We ran DFT (r2SCAN) on an O atom (bonded to 3 In and 1 Zn at 2.01 to 2.20 Å) in amorphous In-Ga-Zn oxide (In:Ga:Zn = 4:1:1) (defect-free, quenched sample 5) (remark: such values missed their lab check; a learned potential made the glass; the sign means little, as η is near 1) and found that its ¹⁷O NMR quadrupolar coupling parameter C_Q is -1.77 MHz and its asymmetry parameter η of the electric field gradient tensor is 0.98. We ran optB86b-vdW on 1L-HfS₂ on polar 1L-CuInP₂S₆ (√3×√3 overlayer rotated by 30° on a 1×1 polar layer strained to match it, the polar layer's out-of-plane polarization pointing away from HfS₂, which sits on the face lacking Cu) (remark: not checked against measurements; this method probably binds layers somewhat too strongly) and found that its Eb is 20.37 meV Å⁻². We ran r2SCAN on r2SCAN+rVV10 geometries on a surface W atom (bonded to 2 O and 10 W, and to Cl of the adsorbate; 1.1 Å below the adsorbate-free surface's top heavy atom) beside reacted MoO2Cl2 (split into ClMoO2 (on W) and Cl (on W)) on 0.5 ML O(3-fold hollow)/W(110)-(2×1) (adsorption density 0.88 nm⁻²) (remark: other products may be lower) and found that its ground-state Bader charge of W is 0.76 e and its Bader charge on core-ionised W, counting the hole's positive charge is 0.21 e. We ran PBEsol on r2SCAN geometries on vacancy-mediated migration of Sn in niobium(IV) carbide (space group Fm-3m, #225) (substitutional on the C site, paired with V_C) (remark: the same calculation in r2SCAN missed its lab check; the ideal crystal is unstable in this method) and found that its extrinsic diffusion activation energy (fixed vacancy concentration) is 2.82 eV. When an F atom (bonded to Si, and to Hf of the surface; F-Si 1.71 Å, F-surface Hf 2.20 Å) of intact adsorbed SiF4 on clean monoclinic HfO₂(001) slab (adsorption density 0.95 nm⁻²) is calculated with HSE06 ΔSCF on r2SCAN+rVV10 geometries (remark: not checked against measurements; the surface is metastable, as it has a lower form; at best metastable, as a reacted form is lower; a bond of the surface opens), the F 1s BE shift (reference: F attached to Si in SiF₄ vapor) is -1.43 eV. We ran HSE06 on r2SCAN geometries on an O atom (bonded to 1 In and 2 Ga at 1.84 to 2.24 Å) in amorphous In-Ga mixed oxide with a molar In-to-Ga ratio of 1:5 (non-defective cell, melt-quench realization 8) (remark: such values missed their lab check; a learned potential made the glass) and found that its ¹⁷O NMR quadrupolar coupling parameter C_Q is 5.78 MHz. When an O atom (bonded to 3 In at 2.04 to 2.09 Å) (the lower in coupling of 2 such) in amorphous In-Zn mixed oxide with a molar In-to-Zn ratio of 2:1 (non-defective cell, melt-quench realization 3) is calculated with DFT (r2SCAN) (remark: such values missed their lab check; a learned potential made the glass), the ¹⁷O NMR quadrupolar coupling parameter C_Q is 5.03 MHz and the asymmetry parameter η of the electric field gradient tensor is 0.22. We ran RPBE ΔSCF on r2SCAN+rVV10 geometries on a C atom (in C5H5Co; bonded to H, 2 C and Co; one of 5 alike) of the adsorbed product of the step Co(C5H5)(CO)* → Co(C5H5)* + CO* (earlier: CoCp(CO)2 dissociates at its bond to CO) on bare Al(111) (coverage 0.91 per nm²) (remark: not checked against measurements; the product may have lower forms) and found that its core-level C 1s binding-energy shift (relative to C bonded to H, 2 C and Co in gaseous CoCp(CO)2, after adding the adsorbate-free surface's work function) is -2.32 eV. We ran r2SCAN on r2SCAN+rVV10 geometries on the reaction Si-O + NH3 → Si-NH2 + H-O of one molecule with one Si-O bond in densified glassy SiO₂ (one bond chosen as representative, 1.61 Å long, coordination 4 O at the attacked Si and 2 Si at the leaving O, angle at that O 148°) (remark: barely checked against measurements; the glass is a bond-switching model; probably about 0.2 eV too low, to judge by coupled cluster on molecules; a higher saddle may lie on the way) and found that its ΔE‡ (relative to the separated gas molecule and glass) is 2.62 eV and its Ea (from the molecule's lowest state next to the bond) is 2.53 eV. When gaseous n-C5H12 (name: pentane) is calculated with binary-encounter-Bethe (BEB) theory on G0W0 levels//ωB97X-D3(BJ) (remark: not checked against measurements), the Maxwellian-averaged ionization rate coefficient at an electron temperature of 2 eV is 2e-16 m³/s, the Maxwellian-averaged ionization rate coefficient at an electron temperature of 3 eV is 2.1e-15 m³/s, the Maxwellian-averaged ionization rate coefficient at an electron temperature of 5 eV is 1.7e-14 m³/s and the Maxwellian-averaged ionization rate coefficient at an electron temperature of 10 eV is 9.8e-14 m³/s. When Ce_Zn in zinc(II) oxide (N_defect = 1e20 cm^-3, charge state +2, free-carrier scattering omitted) is calculated with HSE06 (partly with r2SCAN force constants) + T-matrix and Boltzmann transport (remark: the same calculation in r2SCAN missed its lab check on dopants that give free carriers; the defect's scattering is probably a little low), the mean phonon-defect scattering rate τ⁻¹ at 1.5 THz from the force-constant perturbation VK alone is 61 ns⁻¹, the mean phonon-defect scattering rate τ⁻¹ at 2 THz from the force-constant perturbation VK alone is 74 ns⁻¹, the mean phonon-defect scattering rate τ⁻¹ at 3 THz from the force-constant perturbation VK alone is 76 ns⁻¹ and the mean phonon-defect scattering rate τ⁻¹ at 4 THz from the force-constant perturbation VK alone is 62 ns⁻¹. We ran ωB97X-D3(BJ) on the gas-phase ligand exchange WBr5 + TiCl4 → WBr4Cl + TiBrCl3 and found that its S(products) − S(reactants) at 298 K and 1 bar is 12.2 J/(mol K) and its ΔZPE of reaction is 0.3 kJ/mol. We ran ωB97M-V/SMD//B3LYP-D4 on the aqueous oxidation of the Si-H bond of SiH-H on an edge of a ten-atom cage cut from silicon and capped with H, as on a (100) face (a cluster model of silicon) by H2O2 with F⁻ (stepwise oxidation by 1 molar preassociated etchant with 3 added explicit waters) (remark: this method missed its lab check) and found that its ΔG‡ component at 25 °C from the electronic energy in vacuum is -2.7 kJ/mol, its continuum solvation contribution to the Gibbs energy of activation at 25 °C is 85.7 kJ/mol, its zero-point vibrational energy (ZPVE) contribution to the Gibbs energy of activation at 25 °C is -8.8 kJ/mol, its thermal enthalpy contribution to the Gibbs free energy of activation at 25 °C is 1.7 kJ/mol and its entropy correction (-TΔS) to the Gibbs activation energy at 25 °C is 50.7 kJ/mol. When the O atom (of those within 4 Å) whose 1s level changes most at an O vacancy (charge 0) in In-Ga-Zn oxide (amorphous, 1:1:2 metal atomic ratio) is calculated with r2SCAN ΔSCF (remark: not checked against measurements; a learned potential made the glass; some sites may ionize in a larger cell; some sites aren't minima in HSE06; some sites include a lasting rearrangement of the glass), the mean O 1s core-level binding-energy shift over 32 sites (relative to the O mean in the defect-free film) is -0.06 eV, the ΔBE(O 1s) relative to the O mean in the defect-free film (min of 32 sites) is -1.13 eV, the maximum ΔEB(O 1s) over 32 sites, referenced to the mean for O in the defect-free film is 0.77 eV, the site-to-site variation (1σ) in the O 1s core-level shift across 32 sites is 0.46 eV, the chemical shift of the O 1s binding energy with respect to its average in the defect-free film, averaged over the 4 O atoms bound to 2 Ga and 1 Zn is 0.21 eV and the chemical shift of the O 1s binding energy with respect to its average in the defect-free film, averaged over the 3 O atoms bound to 1 Ga and 3 Zn is 0.35 eV. We ran binary-encounter-Bethe (BEB) theory on G0W0 levels//ωB97X-D3(BJ) on gaseous Co(CO)3 (name: tricarbonylcobalt) (remark: not checked against measurements) and found that its total electron-impact ionization cross section at the peak is 13.2 Å² and its electron kinetic energy at the ionisation cross-section peak (E_peak) is 100 eV. We ran DFT (r2SCAN) on a free-standing 1.09 nm thick (110) film of tantalum mononitride (space group Fm-3m, #225) (number of atomic layers: 7, T: 300 K, transport axis: [001]) (remark: not checked against measurements; magnetic here, unlike the bulk, perhaps spuriously) and found that its ballistic conductance per unit width at E − EF = -0.2 eV is 12.1 G₀/nm, its ballistic conductance per unit width at E − EF = -0.1 eV is 11.6 G₀/nm, its ballistic conductance per unit width at E − EF = +0.1 eV is 10.2 G₀/nm and its ballistic conductance per unit width at E − EF = +0.2 eV is 9.27 G₀/nm. We ran PBEsol on rescaled r2SCAN geometries on P trapped at a vacancy of Ti in TiAlN₂ (space group I4₁/amd, #141) (P coordinated to 3 N, one Al atom shifted from its own site onto the Ti sublattice, vacancy formation energy included, P referenced to P2 gas and removed Ti to elemental Ti) (remark: not checked against measurements) and found that its solution energy without ZPE correction is 4.67 eV and its solution energy E_sol with r²SCAN ZPE is 4.71 eV. When AlH(CH₃)₂* → Al(CH₃)₂* + H* on Al-terminated RuAl(100) with 2.5 EtCp nm⁻² preadsorbed (cell cross-section 1.61 nm^2) is calculated with r2SCAN+rVV10//rev-vdW-DF2 (remark: the same calculation in rev-vdW-DF2 missed its lab check on clean surfaces' barriers; the layer rearranges into a higher form than its reference, and a lower one may exist; an adsorbed state may be short-lived; the search may have missed a lower arrangement of the layer), the Ea,rev (from separately adsorbed products) is 0.28 eV. We ran DFT (LDA) on an SnS-type monolayer of SiGeSe2 (Si and Se above, Ge and Se below) (in a form with the polar displacement turned along the zigzag axis, on the polar form's lattice) (remark: not checked against measurements; the gap closes, so it's sensitive to the k-mesh) and found that its energy difference ΔE relative to the polar phase is 38.35 meV per 4-atom cell. When an In atom (neighbours O at 2.11, 2.14, 2.25, 2.30 and 2.47 Å; H at 1.84 Å; nearest metal In at 3.15 Å; 1.84 Å from the defect) at an O vacancy with one H 2.1 Å away (charge -1; as H on metal; the missing O was bonded to 3 In and 1 Zn; the metals nearest to the vacant site are Zn at 1.7 Å, In at 1.7 Å, In at 2.1 Å, In at 2.6 Å and Zn at 3.6 Å) in In-Ga-Zn oxide (amorphous, 2:1:2 metal atomic ratio) is calculated with LAK ΔSCF on r2SCAN geometries (remark: not checked against measurements; a learned potential made the glass; it may ionize in a larger cell; metals trap two of the electrons, and in HSE06 such forms are almost never as stable as charge +1; without the cell's charged background, about 0.2 eV higher per unit of positive charge), the In 3d core-level binding energy shift relative to the In average in the defect-free film is -0.27 eV. When the band of the wag of NH2 bonded to two Rh (2 modes per cell) at the reacting site after the step N2H4 → NH2* + NH2* (N2H4 dissociates at its N-N bond) on clean Rh(111) (supercell cross-section 1.0 nm²) is calculated with DFT (PBEsol) (remark: such values missed their lab check in r2SCAN+rVV10; the product may have lower forms), the intensity-weighted harmonic frequency ΣI_iω_i/ΣI_i is 707 cm-1. We ran HSE06+D3(BJ)//r2SCAN+rVV10 on Mo_4/m-WO₃(001) (clean surface) (lowest-energy isomer identified, without surface reaction) (remark: the same calculation in r2SCAN+rVV10 missed its lab check; an atom lies within the surface) and found that its binding energy per atom relative to free atoms (positive = bound) is 3.75 eV and its fragmentation energy, N → 2 + 2 atoms, both fragments adsorbed is 1.06 eV. When the (Bi_Ge + V_Ge) complex in germanium (at the measured lattice, charge -2, spin 1/2, about Cs symmetry, nucleus: Ge with 4 Ge at 2.45 to 2.48 Å, 4.26 Å from the atom with the most spin, mean of 2 alike) is calculated with r2SCAN on HSE06 geometries (remark: probably depends on the cell's size; sensitive to the k-mesh; the isotropic part lacks core polarization), the ⁷³Ge isotropic HF parameter a is -7.39 MHz and the ⁷³Ge axial hyperfine parameter b (defined by A∥ = a + 2b) is -1.94 MHz. We ran transition-state theory on rev-vdW-DF2//r2SCAN+rVV10 on the reaction Si-H* + Si3H8 → Si-SiH2(SiH3)* + SiH4 (ligand exchange on a hydrogen-ended surface) on H/Si(100)-(2×1) with one H at each end of every dimer (slab area 1.18 nm² per cell) (remark: not checked against measurements) and found that its log10 of the pseudo-first-order rate constant (s⁻¹) for reaction of a free site with the gas at 1 Torr and 100 °C is -22.1, its log10 of the pseudo-first-order rate constant (s⁻¹) for reaction of a free site with the gas at 1 Torr and 200 °C is -17.4, its log10 of the pseudo-first-order rate constant (s⁻¹) for reaction of a free site with the gas at 1 Torr and 300 °C is -14.3, its log10 of the pseudo-first-order rate constant (s⁻¹) for reaction of a free site with the gas at 1 Torr and 400 °C is -12.1, its log10 surface reaction rate constant (s⁻¹, from the adsorbed state, 100 °C) is -16.3 and its log10 surface reaction rate constant (s⁻¹, from the adsorbed state, 200 °C) is -10.4.